DFT results

LiCNS (space group Pnma) was studied in HSE06, where its calculated largest spacing between adjacent energy levels near the Fermi level equals 4.716 eV and its calculated E_gap (HOMO-LUMO) equals 4.716 eV.
Within PBEsol, a (010)-oriented surface of LaTl5Te4 (space group C2/m) (6.9 Å thick layer) is found to have a calculated minimum direct band gap of 0.485 eV.
Within PET-MAD-S 1.6 (machine-learned potential), ordered CaAl0.5Ga3.5 (space group C222) is found to have a highest zone-center phonon frequency of the computed cell of 279.4 cm-1 and a ΔH_mix relative to CaAl4 (I4/mmm) and CaGa4 (I4/mmm) of -17.25 meV per atom.
A (100)-oriented surface of SrMg4Ga2 (space group Cmmm) (6.8 Å thick layer) was studied in HISS, where its calculated energy band gap equals 0.00 eV.
A 2D sheet of HfPtS3Se was studied in HSE06 (remark: doubtful), where its CBM depth below vacuum equals 4.99 eV.
TaTi2Ni3Al18 (space group C2) was studied in TM (remark: doubtful: it includes the strain energy of another functional's geometry), where its E_form equals -0.28 eV atom⁻¹.
A (001)-oriented surface of RuNbO4 (space group P-421m) (11.5 Å thick layer) was studied in HISS (remark: doubtful: it includes the strain energy of another functional's geometry), where its specific surface energy equals 1.82 J/m^2.
InGa2BAs4 (space group R3m) was studied in r2SCAN, where its lattice constant a equals 3.940 Å, its unit-cell edge length c equals 39.08 Å, its density equals 5.355 g/cc, its mean nearest-neighbour distance equals 2.341 Å and its closest atom–atom distance equals 2.053 Å.
A Pd_Au center in Y2Rh3Au (space group R-3m) (1 of 4 replaced) was studied in r2SCAN+SOC, where its substitutional energy equals -0.09 eV.
A (10-10)-oriented film of Ti4Ir3 (about 13 Å thick, with hafnium in place of the outermost titanium) was studied in HISS, where its work function equals 3.47 eV.
The (110) surface of MoAl (space group Fd-3m) (6.5 Å film) was studied in r2SCAN+D3(BJ)-ATM, where its DOS near EF (about ±0.2 eV) equals 0.654 states/eV per atom.
A Mn_Cu center in MgCu4Bi (space group F-43m) (1 of 16 replaced) was studied in BLYP (remark: doubtful), where its DOS near EF (about ±0.4 eV) equals 0.361 states/eV per atom.
Within LDA, weberite-type Y3TaO7 (space group C2221) (remark: doubtful: it includes the strain energy of another functional's geometry) is found to have an E_form of -3.98 eV atom⁻¹.
Within HSE06, the (11-20) surface of FrCrSe2 (space group R-3m) (3.9 Å film) (remark: doubtful) is found to have a work function of 3.58 eV.
The (010) surface of Ga2V2O7 (space group C2/m) (12.8 Å film) was studied in HSE06, where its largest atomic spin magnetic moment equals 0.828 μ_B.
The (100) surface of LiZnPO4 (space group I-4) (7.1 Å film) was studied in HSE06, where its calculated minimum direct band gap equals 5.824 eV.
Ta4CN3 (space group P-6m2) was studied in BLYP, where its DOS near EF (about ±0.4 eV) equals 0.356 states/eV per atom.
The (110) surface of YSc4 (space group I4/mmm) (9.3 Å film) was studied in rMS-RPBEl, where its work function equals 2.64 eV.
A (100)-oriented surface of Li2AgAsS4 (space group I-42m) (11.1 Å thick layer) was studied in HSE06, where its valence band maximum below the vacuum level equals 6.67 eV.
ZnAc2O4 (space group I4/mmm) was studied in PBEsol (remark: doubtful: it relaxed to a cell whose proportions differ from the given one's by over 8%), where its average volume per atom equals 14.6 A^3/atom.
Within HSE06, a Mo_Nb center in ordered Ta0.5Nb0.5C (space group P4/nmm) (1 of 8 replaced) is found to have a DOS near EF (about ±0.4 eV) of 0.274 states/eV per atom.
VCr (space group Imma) was studied in PBEsol, where its average volume per atom equals 12.0 A^3/atom.
Within MS1, a Li_Zr center in ZrGeO4 (space group I41/a) (1 of 8 replaced) (remark: doubtful: it includes the strain energy of another functional's geometry) is found to have a substitutional energy of 11.96 eV.
A (100)-oriented surface of CeCoGe3 (space group I4mm) (6.4 Å thick layer) was studied in optPBE-vdW, where its DOS near EF (about ±0.2 eV) equals 1.545 states/eV per atom, its DOS spin polarization near EF equals 60.11 % and its largest atomic spin magnetic moment equals 0.691 μ_B.